Within r2SCAN+rVV10, Sc2PCl2 (space group P-3m1) is found to have a B_0 of 39 GPa.
Within a hydrogen-like model (on r2SCAN's band mass), a zinc interstitial in ilmenite-type ZnGeO3 (remark: a hydrogen-like estimate) is found to have a depth of the donor charge transition level from the CBM of 0.02 eV and a deepest defect level measured from the nearest band edge of 0.07 eV.
the LiCd2InS4(001) surface (space group Cm) was studied in r2SCAN, where its specific surface energy equals 0.38 J/m².
LuRu3B2 (space group P6/mmm) was studied in r2SCAN, where its B_0 equals 243 GPa.
The (0001) surface of CaFe2I8 (space group P-3m1) was studied in r2SCAN, where its specific surface energy equals 0.02 J/m².
CaPbTe2 (space group Fd-3m) was studied in r2SCAN+rVV10, where its total magnetic moment per atom equals 0.00 μB/atom.
Sr2Hf3O8 (space group C2/m) was studied in B3LYP, where its ΔE_f equals -3.66 eV per atom.
Within r2SCAN+rVV10, a neutral selenium vacancy in Ba7AgGa5Se15 (space group P31c) is found to have a ΔM_tot per vacancy of 0.00 μB.
Within r2SCAN, CaGdO2 (space group R-3m) is found to have a B_0 of 135 GPa.
Within r2SCAN, MoGeSi (space group P4/nmm) is found to have a ΔE_f of -0.27 eV per atom.
LiLa3Ge3 (space group C2/m) was studied in r2SCAN, where its B_0 equals 60 GPa.
Zr4Co4Si7 (space group I4/mmm) was studied in RPBE (remark: −0.82 eV and −0.84 eV on other faces), where its E_ad of H using RPBE equals -1.065 eV.
Ac6PuO12 (space group R-3) was studied in r2SCAN, where its ρ equals 8.62 g/cm3, its decomposition energy (negative if stable) equals -22 meV per atom and its atomization energy per atom equals 6.60 eV per atom.
Within r2SCANh, ordered Hg0.8Zn0.2Se (space group R3m) is found to have an atomic volume of 27.9 Å³/atom.
LuIrSi (space group Pnma) was studied in r2SCAN, where its B_0 equals 168 GPa.
CaPt2In3 (space group C2/m) was studied in r2SCAN, where its B_0 equals 89 GPa.
As measured, InGaP2 (R3m) has a band gap of 1.85 eV (CuPt-ordered, 298 K, ordered alloy, smallest gap observed). CuPt-ordered InGaP2 (space group R3m) was studied in HSE06, where its calculated VBM–CBM gap equals 1.49 eV.
GdCo4B (space group P6/mmm) was studied in r2SCAN, where its ΔE_f equals -0.20 eV per atom.
Be15FeO16 (space group Cm) was studied in PBE0, where its atomic volume equals 7.1 Å³/atom.
Within r2SCAN+rVV10, ZnIn2SiAs4 (space group I-42m) is found to have a B_0 of 68 GPa.
NdGaO3 (space group Pnma) was studied in r2SCAN, where its ΔE_f equals -2.93 eV per atom.
Fe8Co (space group R-3) was studied in r2SCAN, where its total magnetic moment per atom equals 2.56 μB/atom.
K2AsP2 (space group Fmmm) was studied in r2SCAN, where its electron density-of-states effective mass equals 2.42 m0, its hole DOS mass equals 0.79 m0, its average effective mass of holes with the r²SCAN functional equals 0.72 m0, its minimum energy separation to the next conduction band for states near the CBM equals 0.05 eV, its m*_e along the lightest axis equals 0.55 m0 and its maximum directional electron effective mass equals 3.38 m0.
Li3LaAs2 (space group P-3m1) was studied in r2SCAN, where its ρ equals 4.45 g/cm3, its decomposition energy (negative if stable) equals -19 meV per atom and its atomization energy per atom equals 3.58 eV per atom.